{"formula": "Ge4Se3S", "sg": "P-1, no. 2", "case": "interstitial boron (B_i), ordered alloy", "xc": "DD-RSH-CAM", "r_min(B–S), charge state q = +3 [angstrom]": 1.89, "r_min(B–S), charge state q = +1 [angstrom]": 1.90, "r_min(B–S), charge state q = -2 [angstrom]": 1.81, "r_min(B–S), charge state q = -3 [angstrom]": 1.83}